Compound, Symmetry, System, Theory, Remark, Electron effective mass [m_e]
Li2TaNbO6, R3, +0.8% biaxial strain in the (0001) plane, GGA-PBEsol, doubtful, 1.20
AlB5As6, "P-62m, No. 189", -, PBE+D3(BJ), doubtful: the gap is so narrow that the bands may be inverted, 0.28